DFT results

crystal  case  functional  remark  result
gaseous SiMe(OEt)⁺  doublet, cation of: ethoxo(methyl)silicon  ωB97X-D3(BJ)  -  Si-C distance (center to ligand) 1.853 Å; Si-O distance 1.567 Å; C-Si-O angle 115 degrees
gas-phase reaction W(OEt)6 → WH(OEt)5 + MeCHO  -  ωB97M(2)//PBE0-D3(BJ)  not checked against measurements  activation enthalpy at 298 K (one step) 221.7 kJ/mol
the gas-phase dissociative ionization e⁻ + YCl2I → YCl2 + I⁺ + 2 e⁻  -  r2SCAN-D4//ωB97X-D3(BJ)  not checked against measurements; includes a large, rough spin-orbit shift  thermochemical threshold energy at 0 K 14.26 eV
180° wall between polar domains on the (31-40) plane of wurtzite InN  an IDB* with a kink every 3½ cells, whose step moves those kinks, at -2% biaxial strain across the polar axis  PBEsol  not checked against measurements; one structure has almost no gap  wall energy 255.8 mJ/m²; barrier for the whole wall to move one step 123.1 mJ/m²
amorphous In-Ga-Zn oxide (In:Ga:Zn = 3:1:2)  O atom (neighbours Zn at 1.97 Å (which has 4 O), In at 2.10 Å (6 O), In at 2.16 Å (5 O), In at 2.31 Å (5 O)), defect-free, quenched sample 1, 1 eV broadening, energy scale calibrated to ZnO's measured peak  r2SCAN with a full core hole  such values missed their lab check; a learned potential made the glass  onset of the O K-edge absorption (where the cross-section reaches 0.25 Mb) 531.67 eV; centroid of the O K-edge absorption (over 528 to 548 eV) 538.46 eV; peak energy of the O K-edge absorption (1st of 4 peaks) 533.1 eV; peak energy of the O K-edge absorption (2nd of 4 peaks) 535.7 eV; peak energy of the O K-edge absorption (3rd of 4 peaks) 539.8 eV; peak energy of the O K-edge absorption (4th of 4 peaks) 545.4 eV
single-layer BN stacked on polar single-layer Ga2Se3 with the α-In2Se3 structure  √7×√7 on √3×√3 cells, rotated by 11°, the polar layer strained to fit, the polar layer's dipole away from BN, which lies on its sixfold side  optB86b-vdW  not checked against measurements  valence band offset (BN's edge minus the polar layer's) 0.033 eV; valence band edge of BN relative to the vacuum below the polar layer -5.086 eV
180° wall between polar domains on the (10-10) plane of wurtzite Zn0.833Be0.167O  the zigzag inversion boundary IDB*, one random arrangement of 216 sites  r2SCAN on r2SCAN+rVV10 geometries  not checked against measurements  wall energy 169 mJ/m²; mean barrier for the wall to move one step, held flat 277 mJ/m²
the gas-phase dissociation BBrI2 → BBrI + I  -  CCSD(T)//ωB97X-D3(BJ)  not checked against measurements  bond dissociation energy at 0 K 3.29 eV